Simulation summary

According to r2SCAN on HSE06 geometries, the complex formed by Ge at the Si position and the H interstitial in alpha-quartz silicon dioxide in P3221, no. 154 (charge 0, spin 1/2, about C1 symmetry, nucleus: O with 1 Si at 1.62 Å and 1 Ge at 1.76 Å, 1.76 Å from the atom with the most spin) (remark: this charge is never the stable one; in a test radical the isotropic part was over 25% off the all-electron value) has an isotropic hyperfine interaction with the oxygen-17 nucleus of -58.1 MHz and a ¹⁷O anisotropic hfi parameter (A∥ − a)/2 of -21.9 MHz.
According to DD-PBE0 on HSE06 geometries, the complex formed by C at the O position and Si at the Hf position in monoclinic hafnia in P21/c, no. 14 (charge +1, spin 1/2, on the O site with 4 Hf at a mean 2.20 Å, about C1 symmetry, nucleus: O with 1 C at 1.44 Å and 3 Hf at 2.12 to 2.37 Å, 1.44 Å from the atom with the most spin) (remark: this charge is never the stable one) has an isotropic hyperfine interaction with the oxygen-17 nucleus of -12.6 MHz, a ¹⁷O anisotropic hfi parameter (A∥ − a)/2 of -19.1 MHz, a ¹⁷O quadrupolar coupling constant C_Q of -7.30 MHz and a net spin within the atom's Voronoi cell of 0.107 electrons.
According to HSE06, F on O's site next to a vacancy of Al in alpha-Al2O3 in R-3c (charge -1, spin 1/2, about C1 symmetry, nucleus: O with 3 Al at 1.76 to 1.84 Å, 3.13 Å from the atom with the most spin) has an isotropic hyperfine interaction with the oxygen-17 nucleus of -4.40 MHz, a ¹⁷O anisotropic hfi parameter (A∥ − a)/2 of -3.80 MHz, a ¹⁷O quadrupolar coupling constant C_Q of 2.39 MHz, an EFG asymmetry parameter η of 0.79, a net spin within the atom's Voronoi cell of 0.021 electrons and a net s-electron spin within the atom's projector augmented-wave sphere of 0.001 electrons.